Simulation summary

Calculations on the (10-10) surface plane of Y2BaS3 (P-3m1, no. 164) (6.9 Å thick film) with r²SCAN yield a work function Φ of 3.65 eV. With r2SCAN+rVV10, we obtain for the (100) surface plane of ZnNi2Co (I4/mmm, no. 139) (7.1 Å thick film) a work function Φ of 4.74 eV. With HSE, we obtain for the (100) surface of PtPd2Ag6 (C2/m) (8.4 Å film) a work function Φ of 4.26 eV. With HISS, we obtain for the (101) surface plane of PdRh2La2 (P4/mbm, no. 127) (12.0 Å thick film) a work function Φ of 2.66 eV. Calculations on a (110) film of PdAl2 (about 15 Å thick, with Cd for the outermost Al) with r²SCAN yield a work function Φ of 4.18 eV. Calculations on the (110) surface plane of CoMn4Ti5 (P4/mmm, no. 123) (8.3 Å thick film) with r²SCAN (remark: doubtful) yield a work function Φ of 4.44 eV. Calculations on the (001) surface of VW2 (I4/mmm) (13.9 Å film) with GGA-PBEsol yield a work function Φ of 4.35 eV. Calculations on the (100) surface of Ni3Fe (P4/nmm) (7.3 Å film) with r²SCAN yield a work function Φ of 4.19 eV. Calculations on the (11-20) surface plane of RuLiO3 (R-3c, no. 167) (5.1 Å thick film) with r²SCAN yield a work function Φ of 5.51 eV. With HSE, we obtain for the (100) surface plane of NiLaSrO4 (I4mm, no. 107) (9.5 Å thick film) a work function Φ of 4.28 eV. Calculations on the (010) surface of MnCoAlB2 (Amm2) (8.7 Å film) with GGA-PBEsol yield a work function Φ of 4.90 eV. With GGA-PBEsol, we obtain for the (100) surface plane of Mo13V2 (P-1, no. 2) (10.2 Å thick film) a work function Φ of 4.06 eV. With DFT-LDA, we obtain for a slab cut parallel to the (010) plane of NiIrCr (film thickness ~8 Å, plane indexed on the ordered lattice, Mn replacing the outermost Cr atoms) (remark: doubtful) a work function Φ of 5.24 eV. With r²SCAN, we obtain for the (110) surface plane of Ni3Pt2 (I4/mmm, no. 139) (7.6 Å thick film) a work function Φ of 5.17 eV. Calculations on the (100) surface plane of IrZrBa (P4/nmm, no. 129) (9.3 Å thick film) with optB88-vdW yield a work function Φ of 2.82 eV. Calculations on the (101) surface plane of ZnAg4Sc5 (P4/mmm, no. 123) (6.6 Å thick film) with HSE yield a work function Φ of 3.29 eV. Calculations on the (100) surface plane of In3NSb2 (I-4m2, no. 119) (8.4 Å thick film) with r²SCAN yield a work function Φ of 4.40 eV. With GGA-PBEsol, we obtain for the (010) surface plane of NiSr2Ge2 (C2/m, no. 12) (4.3 Å thick film) a work function Φ of 2.52 eV. Calculations on a slab cut parallel to the (110) plane of Pd5ZrCa4 (t_film ≈ 10 Å, surface ∥ parent {110}_cubic, outermost Ca → Cd) with GGA-PBEsol yield a work function Φ of 4.28 eV. Calculations on the (001) surface plane of ordered Si0.5Sn0.5 (I2_13, no. 199) (d_slab = 14.3 Å, hydrogen termination) with GGA-PBEsol yield a work function Φ of 4.27 eV. Calculations on the (001) surface plane of Co4SrGe6 (I-42m, no. 121) (12.8 Å thick film) with r²SCAN yield a work function Φ of 4.09 eV. Calculations on a slab cut parallel to the (110) plane of V2Ti (approximately 9 Å thick, with Hf on the outermost Ti sites) with MS-PBEl yield a work function Φ of 4.36 eV. Calculations on the (001) surface plane of TcUC2 (Pnma, no. 62) (5.5 Å thick film) with HSE yield a work function Φ of 4.93 eV. With GGA-PBEsol, we obtain for the (100) surface of TiMo8 (C2/m) (12.0 Å film) a work function Φ of 4.07 eV. Calculations on the (010) surface plane of BiMoTi4 (C2/m, no. 12) (5.1 Å thick film) with DFT-LDA yield a work function Φ of 3.62 eV. Calculations on a slab cut parallel to the (110) plane of SnPd2Y (approximately 7 Å thick, with Au on the outermost Pd sites) with HSE yield a work function Φ of 3.86 eV. With GGA-PBEsol, we obtain for the (100) surface of CaY2O2 (I4/mmm) (7.8 Å film) a work function Φ of 2.76 eV. Calculations on the (110) surface plane of InRhZrMg (F-43m, no. 216) (11.6 Å thick film) with GGA-PBEsol yield a work function Φ of 3.92 eV. With DFT-LDA, we obtain for the (0001) surface plane of Cu2Ni (P-3m1, no. 164) (18.4 Å thick film) a work function Φ of 5.25 eV. With DFT-LDA, we obtain for the (100) surface plane of In3TiZr4 (I4/mmm, no. 139) (10.8 Å thick film) a work function Φ of 4.09 eV. Calculations on the (100) surface of Sr3Cu2Ga7 (C2/m) (4.6 Å film) with r²SCAN yield a work function Φ of 3.19 eV. Calculations on the (100) surface plane of AlGa3Ba (I4mm, no. 107) (6.8 Å thick film) with rev-vdW-DF2 yield a work function Φ of 3.75 eV.